## isolated He⁰–Ti⁰ atom pair, lowest-energy electronic solution found, classical scattering integral over the repulsive part of the pair potential, He impact on Ti at rest, energy as E_lab
scalar-relativistic r²SCAN results
remark: not checked against measurements
nuclear stopping cross-section Sn(E) at E = 108 eV: 19.3 eV Å²
nuclear stopping cross-section Sn(E) at E = 325 eV: 26.7 eV Å²
nuclear stopping cross-section Sn(E) at E = 1084 eV: 33.2 eV Å²
nuclear stopping cross-section Sn(E) at E = 3251 eV: 31.2 eV Å²

## isolated F⁰–Cl⁰ atom pair, lowest-energy electronic solution found, classical scattering integral over the repulsive part of the pair potential, Cl impact on F at rest, energy as E_lab
scalar-relativistic r²SCAN results
remark: not checked against measurements
nuclear stopping cross-section Sn(E) at E = 287 eV: 269 eV Å²
nuclear stopping cross-section Sn(E) at E = 860 eV: 486 eV Å²
nuclear stopping cross-section Sn(E) at E = 2866 eV: 718 eV Å²
nuclear stopping cross-section Sn(E) at E = 8598 eV: 856 eV Å²

## isolated Ag⁰–Cd⁰ atom pair, lowest-energy electronic solution found, classical scattering integral over the repulsive part of the pair potential, Ag impact on Cd at rest, energy as E_lab
scalar-relativistic r²SCAN results
remark: not checked against measurements
nuclear stopping cross-section Sn(E) at E = 196 eV: 526 eV Å²
nuclear stopping cross-section Sn(E) at E = 588 eV: 1010 eV Å²
nuclear stopping cross-section Sn(E) at E = 1960 eV: 1870 eV Å²
nuclear stopping cross-section Sn(E) at E = 5879 eV: 3090 eV Å²

## isolated Sn⁰–Ir⁰ atom pair, lowest-energy electronic solution found, classical scattering integral over the repulsive part of the pair potential, Sn impact on Ir at rest, energy as E_lab
scalar-relativistic r²SCAN results
remark: not checked against measurements
nuclear stopping cross-section Sn(E) at E = 162 eV: 427 eV Å²
nuclear stopping cross-section Sn(E) at E = 485 eV: 847 eV Å²
nuclear stopping cross-section Sn(E) at E = 1618 eV: 1630 eV Å²
nuclear stopping cross-section Sn(E) at E = 4853 eV: 2760 eV Å²

## an isolated pair of neutral Ba and Tl atoms, lowest electronic state found, classical scattering by the repulsive part of the potential, Ba striking Tl at rest, by laboratory energy
scalar-relativistic r²SCAN results
remark: not checked against measurements
nuclear stopping cross-section Sn(E) at E = 167 eV: 507 eV Å²
nuclear stopping cross-section Sn(E) at E = 502 eV: 976 eV Å²
nuclear stopping cross-section Sn(E) at E = 1672 eV: 1890 eV Å²
nuclear stopping cross-section Sn(E) at E = 5016 eV: 3170 eV Å²

## isolated Na⁰–Mg⁰ atom pair, lowest-energy electronic solution found, classical scattering integral over the repulsive part of the pair potential, Mg impact on Na at rest, energy as E_lab
scalar-relativistic r²SCAN results
remark: not checked against measurements
nuclear stopping cross-section Sn(E) at E = 206 eV: 237 eV Å²
nuclear stopping cross-section Sn(E) at E = 617 eV: 388 eV Å²
nuclear stopping cross-section Sn(E) at E = 2057 eV: 512 eV Å²
nuclear stopping cross-section Sn(E) at E = 6172 eV: 613 eV Å²

## isolated Cr⁰–Ru⁰ atom pair, lowest-energy electronic solution found, classical scattering integral over the repulsive part of the pair potential, Ru impact on Cr at rest, energy as E_lab
scalar-relativistic r²SCAN results
remark: not checked against measurements
nuclear stopping cross-section Sn(E) at E = 294 eV: 472 eV Å²
nuclear stopping cross-section Sn(E) at E = 883 eV: 927 eV Å²
nuclear stopping cross-section Sn(E) at E = 2944 eV: 1780 eV Å²
nuclear stopping cross-section Sn(E) at E = 8831 eV: 2810 eV Å²

## isolated Mo⁰–Bi⁰ atom pair, lowest-energy electronic solution found, classical scattering integral over the repulsive part of the pair potential, Mo impact on Bi at rest, energy as E_lab
scalar-relativistic r²SCAN results
remark: not checked against measurements
nuclear stopping cross-section Sn(E) at E = 146 eV: 373 eV Å²
nuclear stopping cross-section Sn(E) at E = 438 eV: 707 eV Å²
nuclear stopping cross-section Sn(E) at E = 1459 eV: 1330 eV Å²
nuclear stopping cross-section Sn(E) at E = 4377 eV: 2230 eV Å²

## isolated H⁰–Au⁰ atom pair, lowest-energy electronic solution found, classical scattering integral over the repulsive part of the pair potential, H impact on Au at rest, energy as E_lab
scalar-relativistic r²SCAN results
remark: not checked against measurements
nuclear stopping cross-section Sn(E) at E = 101 eV: 1.19 eV Å²
nuclear stopping cross-section Sn(E) at E = 302 eV: 1.82 eV Å²
nuclear stopping cross-section Sn(E) at E = 1005 eV: 2.39 eV Å²
nuclear stopping cross-section Sn(E) at E = 3015 eV: 2.65 eV Å²

## isolated F⁰–Ru⁰ atom pair, lowest-energy electronic solution found, classical scattering integral over the repulsive part of the pair potential, F impact on Ru at rest, energy as E_lab
scalar-relativistic r²SCAN results
remark: not checked against measurements
nuclear stopping cross-section Sn(E) at E = 119 eV: 86.0 eV Å²
nuclear stopping cross-section Sn(E) at E = 356 eV: 156 eV Å²
nuclear stopping cross-section Sn(E) at E = 1188 eV: 272 eV Å²
nuclear stopping cross-section Sn(E) at E = 3564 eV: 378 eV Å²

## an isolated pair of neutral Mg and Lu atoms, lowest electronic state found, classical scattering by the repulsive part of the potential, Mg striking Lu at rest, by laboratory energy
scalar-relativistic r²SCAN results
remark: not checked against measurements
nuclear stopping cross-section Sn(E) at E = 114 eV: 93.1 eV Å²
nuclear stopping cross-section Sn(E) at E = 342 eV: 160 eV Å²
nuclear stopping cross-section Sn(E) at E = 1139 eV: 272 eV Å²
nuclear stopping cross-section Sn(E) at E = 3417 eV: 411 eV Å²

## isolated Mg⁰–Sn⁰ atom pair, lowest-energy electronic solution found, classical scattering integral over the repulsive part of the pair potential, Sn impact on Mg at rest, energy as E_lab
scalar-relativistic r²SCAN results
remark: not checked against measurements
nuclear stopping cross-section Sn(E) at E = 588 eV: 624 eV Å²
nuclear stopping cross-section Sn(E) at E = 1765 eV: 1130 eV Å²
nuclear stopping cross-section Sn(E) at E = 5884 eV: 1860 eV Å²
nuclear stopping cross-section Sn(E) at E = 17653 eV: 2640 eV Å²

## isolated Ge⁰–Se⁰ atom pair, lowest-energy electronic solution found, classical scattering integral over the repulsive part of the pair potential, Ge impact on Se at rest, energy as E_lab
scalar-relativistic r²SCAN results
remark: not checked against measurements
nuclear stopping cross-section Sn(E) at E = 192 eV: 373 eV Å²
nuclear stopping cross-section Sn(E) at E = 576 eV: 699 eV Å²
nuclear stopping cross-section Sn(E) at E = 1920 eV: 1310 eV Å²
nuclear stopping cross-section Sn(E) at E = 5759 eV: 2040 eV Å²

## isolated Ar⁰–Ta⁰ atom pair, lowest-energy electronic solution found, classical scattering integral over the repulsive part of the pair potential, Ta impact on Ar at rest, energy as E_lab
scalar-relativistic r²SCAN results
remark: not checked against measurements
nuclear stopping cross-section Sn(E) at E = 553 eV: 705 eV Å²
nuclear stopping cross-section Sn(E) at E = 1659 eV: 1280 eV Å²
nuclear stopping cross-section Sn(E) at E = 5530 eV: 2280 eV Å²
nuclear stopping cross-section Sn(E) at E = 16589 eV: 3530 eV Å²

## isolated He⁰–Si⁰ atom pair, lowest-energy electronic solution found, classical scattering integral over the repulsive part of the pair potential, Si impact on He at rest, energy as E_lab
scalar-relativistic r²SCAN results
remark: not checked against measurements
nuclear stopping cross-section Sn(E) at E = 802 eV: 194 eV Å²
nuclear stopping cross-section Sn(E) at E = 2405 eV: 254 eV Å²
nuclear stopping cross-section Sn(E) at E = 8017 eV: 253 eV Å²
nuclear stopping cross-section Sn(E) at E = 24050 eV: 217 eV Å²

## isolated Zr⁰–Hg⁰ atom pair, lowest-energy electronic solution found, classical scattering integral over the repulsive part of the pair potential, Hg impact on Zr at rest, energy as E_lab
scalar-relativistic r²SCAN results
remark: not checked against measurements
nuclear stopping cross-section Sn(E) at E = 320 eV: 746 eV Å²
nuclear stopping cross-section Sn(E) at E = 960 eV: 1440 eV Å²
nuclear stopping cross-section Sn(E) at E = 3199 eV: 2780 eV Å²
nuclear stopping cross-section Sn(E) at E = 9597 eV: 4620 eV Å²